We ran DFT-r2SCAN on Pd5InSi [P4/mmm] and found that its resistivity at 300 K is 8 μΩ cm.
When Sr$_{2}$NaN [P$\bar{3}$m1] is calculated with DFT-PBEsol, the resistivity at 300 K is 13 μΩ cm.
We ran DFT-r2SCAN on PdLi$_{2}$H [R$\bar{3}$m] and found that its resistivity at 300 K is 5 μΩ cm.
When B27 titanium monosilicide is calculated with DFT-r2SCAN, the resistivity at 300 K is 21 μΩ cm. In the lab, it shows a resistivity of 63 μΩ cm (orthorhombic).
When Y$_{2}$CaSbPo$_{2}$ [P$\bar{3}$m1] is calculated with DFT-r2SCAN, the resistivity at 300 K is 32 μΩ cm.
When Zr2SiN [P63/mmc] is calculated with DFT-r2SCAN, the resistivity at 300 K is 28 μΩ cm.
We ran DFT-PBEsol on AlPt$_{7}$ [P4/mmm] and found that its resistivity at 300 K is 22 μΩ cm.
We ran DFT-r2SCAN on CaZnSi [P63/mmc] and found that its resistivity at 300 K is 80 μΩ cm.